[ωB97X-D3(BJ)] intermediate of the gas-phase ligand exchange W((CH3)3CN)2(N(CH3)2)2 + BH3 → WH((CH3)3CN)2(N(CH3)2) + BH2N(CH3)2, singlet state, old and new bonds both present: r(W–N) of the scissile bond = 2.16 Å, MBO of the W–N bond that breaks in the reaction = 0.51, r(B–H) of the scissile bond = 1.29 Å, MBO of the B–H bond that breaks in the reaction = 0.68, distance between the W and H atoms that become bonded in the reaction = 1.95 Å, W-H Mayer bond order (bond formed by the reaction) = 0.29